Simulation summary

We ran RPBE//r2SCAN+rVV10 on the reaction S-H* + TiCl4 → S-TiCl3* + HCl (first ligand exchange) on zinc-blende ZnS(110), with one H2S for each top Zn, a third of them split into SH and H (1.22 nm² cell) (remark: r2SCAN+rVV10 missed its lab check on barriers; the reference surface relaxed to a lower form) and found that its Ea from the adsorbed state is 0.77 eV, its transition-state energy relative to the separated reactants is 1.18 eV, its activation energy of the reverse reaction starting from the adsorbed products is 0.39 eV and its Ea,overall incl. desorption (largest energy increase from any state to a later one) is 1.18 eV.
We ran DFT (r2SCAN) on an O atom (bonded to 3 In and 1 Ga; to 3 In without the defect; 2.34 Å from the defect) at an O vacancy holding one H (charge +1; as H on metal; the missing O was bonded to 2 In and 1 Ga; nearest metals Ga at 1.7 Å, In at 2.2 Å, In at 2.3 Å, In at 3.6 Å and In at 3.7 Å) in amorphous In-Ga-O with In:Ga = 1:1 (remark: not checked against measurements; a learned potential made the glass; without the cell's charged background, about 0.2 eV higher per unit of positive charge; with the core hole its sign may differ) and found that its O 1s BE shift (initial state only) vs. mean O BE of the defect-free film is 0.09 eV and its initial-state ΔBE(O 1s) vs. the same atom without the defect is 0.37 eV.
We ran hybrid DFT (HSE06) on an Al atom occupying a Ga lattice site paired with a Be atom occupying a Ga lattice site in β-Ga2O3 (C2/m, monoclinic) (charge +1, spin 1, on the Ga site with 4 O at a mean 1.84 Å and the Ga site with 6 O at a mean 2.00 Å, about C1 symmetry, nucleus: O with 1 Be at 1.73 Å and 2 Ga at 1.93 to 2.13 Å, 2.67 Å from the atom with the most spin) and found that its ¹⁷O Fermi contact term is -33.1 MHz, its anisotropic ¹⁷O hyperfine coupling constant b (A∥ = a + 2b) is -57.8 MHz, its electric quadrupole interaction constant eQV_zz/h of O-17 is -10.1 MHz, its electric field gradient asymmetry parameter is 0.21, its Voronoi atomic spin population ρ is 0.745 electrons and its site-projected net spin of s character (PAW sphere) is 0.014 electrons.
We ran harmonic transition-state theory on RPBE//rev-vdW-DF2 on the reaction Al(N(CH3)2)3* → Al(N(CH3)2)2* + N(CH3)2* on Al-terminated RuAl(100) precovered with 1.9 dmbd per nm² (1.61 nm² cell, dmbd: 2,3-dimethylbutadiene) (remark: the layer rearranges into a higher form than its reference, and a lower one may exist; may be too fast, as any rise to the separated fragments isn't counted; the reactant is unbound in this method, so this means little) and found that its log10 kf(200 °C) in s⁻¹ is -26.0, its log10 kf(300 °C) in s⁻¹ is -19.9 and its log10 kf(400 °C) in s⁻¹ is -15.7.
We ran r2SCAN ΔSCF on r2SCAN+rVV10 geometries on an O atom (bonded to C; one of 2 alike) of intact adsorbed CoCp(CO)2 on dehydrated a-SiO2 (strained, exposed Si sites, 1.4 free OH nm⁻²) (adsorbate coverage of 0.69 per nm²) (remark: its lab check passed, but had no case like this; one small patch, and a learned potential made the glass; the surface is metastable, as it has a lower form; at best metastable, as a reacted form is lower) and found that its O 1s BE (vs. E_vac of the adsorbate-free surface, one-point calibration to experiment) is 540.12 eV, its O 1s binding energy shift relative to the substrate peak is 1.95 eV, its ΔBE_initial(O 1s) vs. substrate peak is 2.56 eV and its O 1s final-state shift vs. the substrate line is -0.61 eV.
When the reaction Mg-O + NH3 → Mg-NH2 + H-O of one molecule with one Mg-O bond in non-crystalline MgSiO3 (site: one bond selected for low TS energy, length: 1.97 Å, attacked Mg neighbours: 4 O, leaving O neighbours: 1 Si + 2 Mg, angles to the bond at O: 91°, 141°) is calculated with PBE0-D3(BJ) on r2SCAN+rVV10 geometries (remark: barely checked against measurements; a learned potential made the glass; other bonds change too; probably about 0.2 eV too low, to judge by coupled cluster on molecules; the search is unsure in glasses with a metal; the attacked bond doesn't fully break), the transition-state energy relative to the gas-phase molecule and pristine glass is 0.40 eV and the reaction barrier measured from the molecule's most stable state beside the bond is 1.45 eV.
We ran DFT (r2SCAN) on an O atom (bonded to 3 In; to 4 In without the defect; 3.24 Å from the defect) at an O vacancy with one H 3.6 Å away (charge -1; as H on metal; the missing O was bonded to 3 In and 1 Ga; the metals nearest to the vacant site are Ga at 1.3 Å, In at 1.7 Å, In at 2.6 Å, In at 2.6 Å and In at 3.7 Å) in amorphous In-Ga-O with In:Ga = 3:1 (remark: not checked against measurements; a learned potential made the glass; metals trap two of the electrons, and in HSE06 such forms are almost never as stable as charge +1; without the cell's charged background, about 0.2 eV higher per unit of positive charge; with the core hole its sign may differ) and found that its O 1s BE shift (initial state only) vs. mean O BE of the defect-free film is -0.07 eV and its initial-state ΔBE(O 1s) vs. the same atom without the defect is -0.19 eV.
When one triplet O2 molecule in amorphous HfAl2O5 is calculated with r2SCAN on r2SCAN+rVV10 geometries (remark: not checked against measurements; a learned potential made the glass; the search can miss sites where the gas takes an electron or reacts; in some cells the gas is partly an ion, which semilocal DFT favours, or some of the gas's spin passes to the glass), the E_sol (most stable site, vs. free gas, < 0 if bound, median of 5 cells) is 0.99 eV.
When H adatom on the Ir(111) surface with an initial CO areal density of 3.9 nm⁻² (1.03 nm² of surface per periodic cell) is calculated with rev-vdW-DF2 (remark: this method missed its lab check on clean surfaces), the E_form (ref. H2(g)) is -0.38 eV and the change in E_ads with respect to the pristine surface (positive = less strongly bound) is 0.12 eV.
We ran DFT (r2SCAN) on P-doped SnO2 (P42/mnm, 2.08% of Sn sites substituted, 5.7×10²⁰ cm⁻³) (periodic neutral impurities, r2SCAN lattice of the undoped host, spin-orbit coupling neglected) (remark: not checked against measurements) and found that its VBM energy of the doped crystal relative to the pristine VBM, after alignment at the host cores is 0.048 eV, its Bloch character retained by the valence band edge is 91 %, its P share of the VB edge is 0.0 %, its host-core-aligned shift of the conduction band minimum (CBM) with doping is -0.123 eV, its fraction of spectral weight preserved at the conduction band edge is 98 % and its P share of the CB edge is 1.5 %.
We ran PBEsol on HSE06 geometries on a Cl atom occupying an O lattice site paired with a Sc atom occupying a Zr lattice site in monoclinic ZrO2 (charge +1, spin 1/2, on the O site with 3 Zr at a mean 2.09 Å, about C1 symmetry, nucleus: Zr with 7 O at 2.06 to 2.26 Å, 2.26 Å from the atom with the most spin) (remark: this charge is never the stable one; the isotropic part lacks core polarization) and found that its ⁹¹Zr anisotropic hyperfine coupling constant b (A∥ = a + 2b) is 0.20 MHz.
When the reactant complex of the gas-phase ligand exchange Sc(acac)3 + BH3 → ScH(acac)2 + BH2OC(CH3)(CHC(CH3)(O)) (singlet; acac: acetylacetonate) is calculated with ωB97X-D3(BJ), the B–O separation for the bond created by the reaction is 3.23 angstrom and the B-O MBO (bond formed on reaction) is 0.02.
When a Si vacancy near the interface of SiO2 on relaxed Si0.75Ge0.25(001) (1.2 Å into the Si0.75Ge0.25 from interface 1, at a site bonded to 1 Ge + 1 O + 2 Si) is calculated with hybrid DFT (HSE06) (remark: one site in one model; its rebonding leaves an atom further out short of a bond; this method missed its lab check), the A_iso(29Si) of the atom with the highest spin population, q = -1 is -372.4 MHz.
We ran rev-vdW-DF2//r2SCAN+rVV10 on the reaction BH3(g) → BH2* + H* (dissociative adsorption) at the two atoms of one dimer (bare Si and bare Si) on H-terminated Si(001)-(2×1) except at the reaction site (cell cross-section 2.36 nm² parallel to the surface) (remark: r2SCAN+rVV10 missed its lab check on barriers; a higher saddle may lie on the way; the saddle covers only a later part of the step; the saddle covers only part of the step) and found that its activation energy of the reverse reaction is 0.07 eV.
We ran rev-vdW-DF2 on WO2Cl2* → WO2Cl* + Cl* on H-precovered, Si-terminated tetragonal WSi2(112) (7.2 H/nm²) (1.24 nm² of surface per periodic cell) (remark: this method missed its lab check on clean surfaces' barriers; the layer rearranges into a higher form than its reference, and a lower one may exist; the saddle has no imaginary mode on a rigid slab) and found that its forward activation barrier from the adsorbed reactant is 0.76 eV.
We ran HSE06 on r2SCAN geometries on a Zn atom (bonded to 5 O; 3.38 Å from the defect) at interstitial H (charge -1; as H on metal; nearest metals Zn at 1.6 Å, In at 2.0 Å, In at 3.3 Å, In at 3.3 Å and Zn at 3.4 Å) in amorphous In-Ga-Zn-O (In:Ga:Zn = 5:1:6) (remark: such values missed their lab check; a learned potential made the glass; usually not the lowest form at this charge) and found that its zinc-67 quadrupolar coupling C_Q is -4.9 MHz.
We ran r2SCAN+rVV10 on one H2 molecule in non-crystalline As2Se3 (at rest in the lowest-energy site of one cell, centered 3.09 Å from the nearest atom of the pristine glass, shortest contact H–Se 2.98 Å) (remark: a learned potential made the glass) and found that its ω_harm of the guest (highest mode, fixed host) is 4270 cm⁻¹, its 2nd highest harmonic vibrational wavenumber of the guest in the rigid glass is 330 cm⁻¹, its 3rd highest harmonic normal-mode frequency of the gas species with the glass network fixed is 290 cm⁻¹, its 4th highest harmonic vibrational wavenumber of the guest in the rigid glass is 250 cm⁻¹, its 5th highest harmonic vibrational wavenumber of the guest in the rigid glass is 200 cm⁻¹ and its 6th highest harmonic vibrational wavenumber of the guest in the rigid glass is 150 cm⁻¹.
We ran ωB97X-D3(BJ) on the GeCl4···HN(CH3)2 precursor complex on the gas-phase protolysis pathway to GeCl3N(CH3)2 + HCl (spin-zero state) and found that its H–Cl separation for the bond created by the reaction is 2.84 angstrom and its H-Cl MBO (bond formed on reaction) is 0.00.
We ran HISS on an unsaturated bond on a Si atom bonded to three other Si atoms, close to the interface of HfO2 on Si(001) (0.6 Å into the Si from interface 1, the upper (001) face of Si against HfO2, total charge 0, reaction: Si-H + H′2 → Si-H′ + HH′) (remark: one path at one site in one model; an end point may not be fully relaxed; more than one step, with one saddle converged; the same calculation in HSE06 missed its lab check) and found that its E(TS) w.r.t. isolated passivated site (q = 0) + gas-phase H2 is 2.77 eV.
We ran r2SCAN ΔSCF on r2SCAN+rVV10 geometries on a C atom (bonded to 3 H and B, and to Si of the surface) of intact adsorbed BMe3 on clean (010)-oriented NiSi surface (Pnma convention, b shorter than a and c) (adsorbate coverage of 0.89 per nm²) (remark: not checked against measurements; the thin slab distorts; the surface is metastable, as it has a lower form) and found that its core-level C 1s binding-energy shift (relative to C bonded to 3 H and B in gaseous BMe3, after adding the adsorbate-free surface's work function) is -0.78 eV, its initial-state part of the C 1s shift (relative to C bonded to 3 H and B in gaseous BMe3, after adding the adsorbate-free surface's work function) is 2.20 eV and its final-state (screening) part of the C 1s shift (relative to C bonded to 3 H and B in gaseous BMe3, after adding the adsorbate-free surface's work function) is -2.98 eV.
When the gas-phase ion-pair formation e⁻ + Mg(NH2)(NHtBu) → Mg(NHtBu)⁺ (rearranged) + NH2⁻ + e⁻ is calculated with r2SCAN-D4//ωB97X-D3(BJ) (remark: not checked against measurements), the thermodynamic threshold energy at 0 K is 9.48 eV.
We ran r2SCAN ΔSCF on r2SCAN+rVV10 geometries on a C atom (in a molecule with no bond to the surface; bonded to 3 H and C; one of 2 alike) of intact adsorbed SiMe3(NEt2) on Ru(0001), with a full layer of H in fcc hollows (coverage 0.99 per nm²) (remark: not checked against measurements; at best metastable, as a reacted form is lower) and found that its core-level C 1s binding-energy shift (relative to C bonded to 3 H and C in gaseous SiMe3(NEt2), after adding the adsorbate-free surface's work function) is -1.08 eV, its initial-state part of the C 1s shift (relative to C bonded to 3 H and C in gaseous SiMe3(NEt2), after adding the adsorbate-free surface's work function) is 0.47 eV and its final-state (screening) part of the C 1s shift (relative to C bonded to 3 H and C in gaseous SiMe3(NEt2), after adding the adsorbate-free surface's work function) is -1.55 eV.
We ran LC-ωPBE-D3(BJ)/SMD//B3LYP-D4 on the aqueous cleavage of the Ge-F bond of Ge(OH)3-F by F⁻ (3 further explicit waters, etchant at 1 mol/L, associative path) (remark: this method missed its lab check) and found that its ΔG‡(25 °C, largest rise from reactants or any earlier minimum) is 34.4 kJ/mol and its log10 of the reaction rate per bond in 1/s from the Eyring equation at 25 °C with 1 M etchant is 6.8.
We ran ωB97X-D3(BJ) on the pre-reaction complex of the gas-phase ligand exchange SnHCl3 + BH3 → SnH2Cl2 + BH2Cl (spin-zero state) and found that its S − ΣS(free reactants) at 298 K, 1 bar is -122.2 J/(mol K), its r(Sn–B) for the extra bond linking the two reactants is 2.33 angstrom, its Sn-B MBO (additional reactant–reactant bond) is 0.40, its r(H–B) for the extra bond linking the two reactants is 1.26 angstrom, its H-B MBO (additional reactant–reactant bond) is 0.66 and its net Hirshfeld charge on the first reactant moiety is 0.15 e.
We ran HSE06-D3(BJ)//r2SCAN+rVV10 with a CCSD(T) cluster correction on the etch step (*C)2(*CH)CH + OH(g) → (*C)2(*CH)C• + H2O(g) (OH• taking H) on diamond(100)-(2×1), with one H on each dimer atom (1.01 nm² cell) (remark: not checked against measurements) and found that its reactant adsorption energy before reaction (negative means binding) is -0.12 eV, its reaction energy ΔE = E(separated products) − E(separated reactants) is -0.58 eV, its final-state energy before desorption, relative to the separated reactants is -0.85 eV and its desorption energy (E_des) of the gas-phase product is 0.27 eV.
We ran B3LYP-D4/C-PCM on Ge-Si acid hydrolysis TS with H3O⁺ in water, GeH(SiH3)2-SiH3 cluster model of SiGe (3 further explicit waters, etchant at 1 mol/L, direct path with no adduct; at this point: Ge-O forms, Ge-Si breaks and 2 H transfers) and found that its r(Ge–Si_leaving) is 2.697 angstrom, its absolute value of the imaginary frequency is 1372 cm⁻¹, its bond-forming Ge–O distance is 2.567 angstrom and its forming bond–leaving group bond angle is 170 °.
When near-interfacial V_O defect with one N atom added, a-Al2O3 on a-InGaZnO4 (z = 2.5 Å into amorphous InGaZnO4, with z = 0 at interface 2) is calculated with HISS (remark: one site in one model; a metastable level in HSE06; the glass itself may hold the carrier; the defect moves or rebonds away from this site; a nearby site is lower; a lower state of another sort isn't counted; includes a wider rearrangement of the stack; an unsure charge correction; the same calculation in HSE06 missed its lab check), the Et − Ev (+4/+3), a-InGaZnO4 is 3.50 eV.
When perovskite SrZrO3 with 1 Y and 1 Ta both substituting for Zr per 8 formula units (lowest-energy configuration found, relaxed to zero stress, space group P-1) is calculated with r2SCAN+rVV10 (remark: not checked against measurements), the Zr-site ECoN is 6, the maximum Zr displacement from the ideal position is 0.00 angstrom, the average length of the bonds to tantalum is 2.000 angstrom, the minimum bond length around Ta is 1.961 angstrom, the Ta-site ECoN is 6 and the maximum Ta displacement from the ideal position is 0.00 angstrom.
When Ir diffusion via vacancies in tetragonal TiAl3 (I4/mmm, tetragonal) (starting from Ir_Al + V_Al, lowest-energy pair with Ir moved to the Ti site) is calculated with PBEsol on r2SCAN geometries (remark: the same calculation in r2SCAN missed its lab check), the activation energy of diffusion at a fixed vacancy concentration is 0.99 eV.
We ran PBEsol on HSE06 geometries on a N atom occupying an As lattice site paired with an O atom occupying an As lattice site in GaAs (charge 0, spin 1/2, about Cs symmetry, nucleus: O with 3 Ga at 1.99 to 2.00 Å, part of the defect, 3.26 Å from the atom with the most spin) (remark: this charge is never the stable one) and found that its ¹⁷O Fermi contact term is -60.4 MHz, its anisotropic ¹⁷O hyperfine coupling constant b (A∥ = a + 2b) is -3.99 MHz, its electric quadrupole interaction constant eQV_zz/h of O-17 is 6.68 MHz and its Voronoi atomic spin population ρ is 0.054 electrons.
When an unsupported (101) slab of rutile SnO2 (space group P42/mnm) containing 2 cation layers (no adsorbates) is calculated with r2SCAN+rVV10 (remark: not checked against measurements), the mean cation–O bond length for 2-coordinate O at the surface is 1.97 angstrom, the average Bader charge of 2-fold coordinated surface O is -1.19 e, the mean cation–O bond length for 3-coordinate O at the surface is 2.11 angstrom and the average Bader charge of 3-fold coordinated surface O is -1.28 e.
When polar orthorhombic (Pca21) HfO2 with N on 1.56% of the anion sites and H on 1.56% of the anion sites (stress-free, Hf32O62NH cell) is calculated with hybrid DFT (HSE06) (remark: not checked against measurements), the arithmetic mean of the Voigt and Reuss bulk moduli is 223 GPa and the VRH shear modulus is 118 GPa.